Computed values

PtAgCuAl (Pmmm, orthorhombic), +3.6% uniaxial strain along [001] / WC / electronic DOS in a window of about ±0.2 eV centered on the Fermi energy: 0.377 states/eV per atom
CrNiAs (P-62m, hexagonal) / DFT-LDA (remark: doubtful) / electronic DOS in a window of about ±0.2 eV centered on the Fermi energy: 0.498 states/eV per atom / spin polarization near E<sub>F</sub>: 46.64 %
HfTiNb2N4 (P2/m), +0.75% biaxial strain in the (001) plane / GGA-PBEsol / electronic DOS in a window of about ±0.2 eV centered on the Fermi energy: 0.401 states/eV per atom / strain energy: 1.699 meV atom⁻¹ / half-trace of the in-plane stress tensor (compression negative): 3.593 GPa
VNbO<sub>4</sub> (P-4m2, tetragonal), at 6 GPa / GGA-PBEsol / electronic DOS in a window of about ±0.2 eV centered on the Fermi energy: 0.348 states/eV per atom / spin polarization near E<sub>F</sub>: 83.86 % / maximum local spin moment: 1.659 μB
Nb (Im-3m, cubic), at 8 GPa / GGA-PBE / electronic DOS in a window of about ±0.2 eV centered on the Fermi energy: 1.474 states/eV per atom / mean Fermi velocity ⟨v<sub>F</sub>⟩: 5.753 10⁵ m/s
BaVO<sub>2</sub>S (Pmm2, orthorhombic), +0.75% uniaxial strain along [010] / r²SCAN / electronic DOS in a window of about ±0.2 eV centered on the Fermi energy: 0.254 states/eV per atom / spin polarization near E<sub>F</sub>: 98.91 % / maximum local spin moment: 1.003 μB
Ru2PtNi (Cmmm) / DFT-LDA / electronic DOS in a window of about ±0.2 eV centered on the Fermi energy: 1.611 states/eV per atom / mean Fermi velocity ⟨v<sub>F</sub>⟩: 3.335 10⁵ m/s
Ag2CuSn (P-6m2), at 12 GPa / r²SCAN / electronic DOS in a window of about ±0.2 eV centered on the Fermi energy: 0.298 states/eV per atom
Sr<sub>2</sub>NbTiO<sub>6</sub> (P4/mmm, tetragonal), +1.5% biaxial strain in the (100) plane / DFT-LDA / electronic DOS in a window of about ±0.2 eV centered on the Fermi energy: 0.189 states/eV per atom / strain energy: 6.890 meV atom⁻¹ / half-trace of the in-plane stress tensor (compression negative): 6.154 GPa
ScZrPd4 (F-43m) / GGA-PBE / electronic DOS in a window of about ±0.2 eV centered on the Fermi energy: 0.873 states/eV per atom
Pt<sub>2</sub>GeSi (P2<sub>1</sub>/m, monoclinic), +1.5% biaxial strain in the (010) plane / GGA-PBE / electronic DOS in a window of about ±0.2 eV centered on the Fermi energy: 0.280 states/eV per atom / strain energy: 4.468 meV atom⁻¹ / half-trace of the in-plane stress tensor (compression negative): 2.885 GPa
Tl<sub>2</sub>Ga<sub>2</sub>SeTe<sub>3</sub> (Pmm2, orthorhombic), at 4.5 GPa / r²SCAN / electronic DOS in a window of about ±0.2 eV centered on the Fermi energy: 0.264 states/eV per atom
PbReS2Se2 (P3m1) / MS2 / electronic DOS in a window of about ±0.2 eV centered on the Fermi energy: 0.742 states/eV per atom
Au<sub>4</sub>CuIn<sub>2</sub>Sn (Pmm2, orthorhombic), at 8 GPa / r²SCAN / electronic DOS in a window of about ±0.2 eV centered on the Fermi energy: 0.321 states/eV per atom
InB<sub>2</sub>N<sub>2</sub>Sb (P3m1, trigonal), at 6 GPa / rev-vdW-DF2 / electronic DOS in a window of about ±0.2 eV centered on the Fermi energy: 0.129 states/eV per atom
Zr<sub>2</sub>CSn MAX phase (P6<sub>3</sub>/mmc, hexagonal), +1.6% uniaxial strain along [11-20] / GGA-PBE / electronic DOS in a window of about ±0.2 eV centered on the Fermi energy: 0.404 states/eV per atom / strain energy: 2.486 meV atom⁻¹ / stress along the uniaxial loading direction (positive for tension): 2.881 GPa
B<sub>2</sub>NAs (P-6m2, hexagonal), on the lattice of B2NP / LDA (VWN) / electronic DOS in a window of about ±0.2 eV centered on the Fermi energy: 0.011 states/eV per atom
full-Heusler Co<sub>2</sub>FeGa / AM05 / electronic DOS in a window of about ±0.2 eV centered on the Fermi energy: 0.326 states/eV per atom / mean Fermi velocity ⟨v<sub>F</sub>⟩: 5.390 10⁵ m/s / spin polarization near E<sub>F</sub>: 36.66 % / maximum local spin moment: 2.752 μB
TiPtNi<sub>2</sub>Si<sub>4</sub> (Pm, monoclinic), at 10 GPa / revPBE / electronic DOS in a window of about ±0.2 eV centered on the Fermi energy: 0.562 states/eV per atom
Fe<sub>7</sub>Co (Im-3m, cubic) / GGA-PBE / electronic DOS in a window of about ±0.2 eV centered on the Fermi energy: 0.764 states/eV per atom / spin polarization near E<sub>F</sub>: 31.98 % / maximum local spin moment: 2.469 μB
ZrV<sub>3</sub>Si<sub>4</sub> (Pm, monoclinic), on the lattice of ZrTi3Si4 / optB86b-vdW / electronic DOS in a window of about ±0.2 eV centered on the Fermi energy: 0.889 states/eV per atom
Ti<sub>2</sub>VC<sub>3</sub> (Immm, orthorhombic) / DFT-LDA / electronic DOS in a window of about ±0.2 eV centered on the Fermi energy: 0.331 states/eV per atom
SiC (Pmma), at 8 GPa / r2SCAN+D4 / electronic DOS in a window of about ±0.2 eV centered on the Fermi energy: 0.275 states/eV per atom / mean Fermi velocity ⟨v<sub>F</sub>⟩: 6.450 10⁵ m/s
TaNbCN (Pmm2) / GGA-PBE / electronic DOS in a window of about ±0.2 eV centered on the Fermi energy: 0.550 states/eV per atom / mean Fermi velocity ⟨v<sub>F</sub>⟩: 3.661 10⁵ m/s
LiHgCl<sub>3</sub> (Pm-3m, cubic) / r²SCAN / electronic DOS in a window of about ±0.2 eV centered on the Fermi energy: 0.035 states/eV per atom
TiNbAl<sub>6</sub> (C2/m, monoclinic), +1% biaxial strain in the (100) plane / DFT-LDA / electronic DOS in a window of about ±0.2 eV centered on the Fermi energy: 0.340 states/eV per atom / strain energy: 2.835 meV atom⁻¹ / half-trace of the in-plane stress tensor (compression negative): 3.006 GPa
Sr<sub>2</sub>SbNbO<sub>6</sub> (P4/mmm, tetragonal) / DFT-LDA (remark: doubtful) / electronic DOS in a window of about ±0.2 eV centered on the Fermi energy: 0.215 states/eV per atom
InAuAlAs<sub>3</sub> (Cm, monoclinic) / PBE+D3(BJ) / electronic DOS in a window of about ±0.2 eV centered on the Fermi energy: 0.471 states/eV per atom
LuTaS<sub>2</sub>Se<sub>2</sub> (Pm, monoclinic) / DFT-LDA / electronic DOS in a window of about ±0.2 eV centered on the Fermi energy: 0.126 states/eV per atom
In2BAs3 (P3m1), +1% uniaxial strain along [0001], other dimensions held / GGA-PBE / electronic DOS in a window of about ±0.2 eV centered on the Fermi energy: 0.067 states/eV per atom
PtPd<sub>2</sub>NiSi<sub>4</sub> (Pm, monoclinic) / GGA-PBEsol (remark: doubtful: the k-mesh, or the interpolation on it, may be too coarse) / electronic DOS in a window of about ±0.2 eV centered on the Fermi energy: 0.282 states/eV per atom
NbN (Fm-3m, cubic) / LAK / electronic DOS in a window of about ±0.2 eV centered on the Fermi energy: 0.519 states/eV per atom